Computed values

Cl substituting for Cu at the (101)[010] symmetric tilt grain boundary in θ-CuAl2, 1.08 solute atoms per nm²
functional: RPBE
remark: not checked against measurements; a lower structure of the clean boundary exists
segregation energy from the same sort of site in bulk CuAl2 (negative if bound) (most stable site): -1.33 eV

oxidation by aqueous ClO⁻ of the Si–H bond in silicon modeled as a Si(SiH3)3–H cluster, 3 further explicit waters, etchant at 1 mol/L, multistep oxidation
functional: ωB97M-V/SMD//B3LYP-D4
remark: this method missed its lab check
gas-phase electronic part of the Gibbs energy barrier at 25 °C: -21.8 kJ/mol
continuum solvation part of the Gibbs energy barrier at 25 °C: 62.5 kJ/mol
zero-point part of the Gibbs energy barrier at 25 °C: 2.1 kJ/mol
thermal enthalpy part of the Gibbs energy barrier at 25 °C: 0.8 kJ/mol
entropic (-TΔS) part of the Gibbs energy barrier at 25 °C: 54.5 kJ/mol

4H-silicon carbide, O at an interstitial site complexed with B substituting for C, 4H polytype, charge 0, spin 1/2, on the hexagonal site of C, about Cs symmetry, nucleus: Si with 3 C at 1.87 to 1.89 Å and 1 B at 1.89 Å, 1.89 Å from the atom with the most spin, mean of 2 alike
functional: PBEsol on HSE06 geometries
remark: this charge is never the stable one; the isotropic part lacks core polarization
isotropic ²⁹Si hyperfine coupling a: 14.2 MHz
axial ²⁹Si hyperfine coupling b (A∥ = a + 2b): 0.58 MHz

hydroxylated α-Al2O3(0001), with 15.3 bridging OH per nm², reaction O-H* + SiH3(NSi2H6) → O-SiH3* + disilazane (first ligand exchange), 1.37 nm² cell
functional: ωB97M-V//r2SCAN+rVV10
remark: not checked against measurements
adsorption energy before reaction (negative if bound): -0.65 eV
reaction energy (from the separated reactants to the separated products): -0.42 eV
reaction energy (from the separated reactants to the separated products, at the best site found): -0.62 eV
reaction energy (from the separated reactants to the adsorbed products, before desorption): -1.29 eV
desorption energy of the gaseous product: 0.88 eV

Au substituting for Ti in amorphous TiSi, mean over sites
functional: r²SCAN
remark: not checked against measurements; a learned potential made the glass; only 1 site gave a value; sites were chosen for an easy hop of the host's atom
barrier to hop into a neighbouring Ti vacancy: 0.28 eV

BH2N(C(CH3)(NCH3))(CH3)* → BHN(C(CH3)(NCH3))(CH3)* + H* on the Ru(10-15) surface
functional: rev-vdW-DF2
B-H distance in the transition state (breaking bond): 1.79 Å
magnitude of the transition state's imaginary frequency (rigid slab): 612 cm-1
net Bader charge on the adsorbate in the transition state: -0.69 e
zero-point correction to the forward barrier: -0.08 eV

bare Ru(0001) versus amorphous HfO2 with 6.7 OH per nm², initial uptake of HfCl4 after the inhibitor trimethylamine (100 Pa; a full layer wherever it stays), precursor at 10 Pa
functional: transition-state theory on r2SCAN+rVV10 (no better than guessing on published processes)
remark: this method missed its lab check on sticking probabilities; first steps on ideal surfaces, not a film's selectivity; one patch of a glass that a learned potential made; this approach missed its lab check on selectivity; uptake on HfO2 may be too high; uptake on Ru(0001) is rough
log10 of the uptake rate on Ru(0001) over that on HfO2 (150 °C): -2.1
log10 of the uptake rate on Ru(0001) over that on HfO2 (250 °C): -2.5
log10 of the uptake rate on Ru(0001) over that on HfO2 (350 °C): -2.8

cubic molybdenum (Mo) (No. 229), Be on a lattice site
functional: r²SCAN
relaxation volume (216-site supercell): -5.2 Å³
distance from the defect atom to the nearest Mo atom: 2.73 Å
Bader charge of the Be defect atom: 0.71 e

cubic aluminum arsenide, C substituting for As, in the growth that favours it most, with chemical potentials relative to the elements of 0 eV for C and -0.87 eV for As
functional: r2SCAN with HSE06 band edges + a hydrogenic model with r2SCAN's band mass
remark: not checked against measurements
formation energy with Fermi level at valence band top (charge 0): 2.09 eV

a-InGaZnO4 (cooling rate 3 K/ps), O atom (bonded to 2 In and 1 Ga; 3.97 Å from the defect) at interstitial H (charge +1; as a hydroxyl; nearest metals Zn at 2.4 Å, Zn at 2.5 Å, In at 2.7 Å, Ga at 2.7 Å and Zn at 2.8 Å)
functional: r²SCAN
remark: not checked against measurements; a learned potential made the glass; includes a lasting rearrangement of the glass; without the cell's charged background, about 0.2 eV higher per unit of positive charge; with the core hole its sign may differ
initial-state O 1s binding-energy shift (relative to its element's mean in the defect-free film): -0.26 eV
initial-state O 1s binding-energy shift (relative to the same atom without the defect): -0.08 eV

amorphous InGaZnO_x (In/Ga/Zn molar ratio 2/3/1), Ga atom (bonded to 4 O; to 5 O without the defect; 2.24 Å from the defect) at an O vacancy holding one H (charge +1; as H on metal; the missing O was bonded to 1 In, 2 Ga and 1 Zn; nearest metals Ga at 2.0 Å, Ga at 2.2 Å, Zn at 2.2 Å, In at 2.6 Å and Ga at 2.9 Å)
functional: LAK on r2SCAN geometries
remark: such values missed their lab check; a learned potential made the glass; includes a lasting rearrangement of the glass; the sign means little, as η is near 1
quadrupole coupling C_Q of ⁷¹Ga: 15.5 MHz

amorphous In-Ga-Zn oxide (In:Ga:Zn = 4:1:1), O atom (bonded to 2 In and 1 Zn; 3.07 Å from the defect) at an O vacancy holding one H (charge -1; as H on metal; the missing O was bonded to 4 In; nearest metals Ga at 1.7 Å, In at 1.7 Å, In at 1.8 Å, In at 3.2 Å and Zn at 3.6 Å)
functional: HSE06 on r2SCAN geometries
remark: such values missed their lab check; a learned potential made the glass; it may ionize in a larger cell; metals trap two of the electrons, and in HSE06 such forms are almost never as stable as charge +1
quadrupole coupling C_Q of ¹⁷O: 5.03 MHz